First-principles data

densified amorphous SiO2, one CO2 molecule, at one cell's bottleneck, in a ring of 10 Si and 10 O atoms, centred 1.97 Å from the nearest atom of the undisturbed glass, closest contact O to O 2.47 Å, at the transition state; r²SCAN+rVV10 (remark: the glass is a bond-switching model); highest harmonic frequency from the guest-only partial Hessian: 2460 cm^-1; 2nd highest harmonic eigenfrequency of the guest with the glass immobilised: 1380 cm^-1; 3rd largest harmonic wavenumber of the guest species with the host immobilized: 610 cm^-1; harmonic vibrational frequency of the guest's 4th highest mode with the glass atoms frozen: 590 cm^-1; harmonic vibrational frequency of the guest's 5th highest mode with the glass atoms frozen: 310 cm^-1; harmonic vibrational frequency of the guest's 6th highest mode with the glass atoms frozen: 280 cm^-1
amorphous InGaZnO4 of low density (4.75 g/cm³), Ga atom (neighbours O at 1.81, 1.82 and 1.91 Å; nearest metal In at 3.10 Å; 1.69 Å from the defect) with the most spin in its sphere at an O vacancy (charge +1; the missing O was bonded to 2 In and 1 Ga; nearest metals Ga at 1.7 Å, In at 2.0 Å, In at 2.3 Å, Ga at 3.3 Å and Zn at 3.8 Å); DFT (r2SCAN) (remark: a learned potential made the glass; this form is never the stable one in HSE06); atomic s spin population ρs in the PAW sphere: 0.048 electrons; p-electron spin moment of the atom within its PAW sphere: 0.058 electrons; nd↑ − nd↓ in the atom's PAW sphere: 0.011 electrons